With LDA, we obtain for orthorhombic IrGe(100) (space group No. 62) (film thickness 11.1 Å) (remark: doubtful) a density of states within about 0.2 eV of the Fermi energy of 0.545 states/eV per atom.

With PBEsol, we obtain for the (10-11) surface of PtNi2Sn4 (space group R-3m) (10.7 Å film) a density of states within about 0.2 eV of the Fermi energy of 0.515 states/eV per atom.

Calculations on cubic HfPdCuGa(110) (space group No. 216) (film thickness 8.8 Å) with r²SCAN yield a density of states within about 0.2 eV of the Fermi energy of 0.568 states/eV per atom.

Calculations on hexagonal BaSr2Au6(10-10) (space group No. 191) (film thickness 21.4 Å) with PBEsol (remark: doubtful) yield a density of states within about 0.2 eV of the Fermi energy of 0.286 states/eV per atom.